{"compound": "GeSnO4", "space_group": "P-4m2", "method": "HSE06@PBE", "calculated direct gap Eg,dir [eV]": 2.461}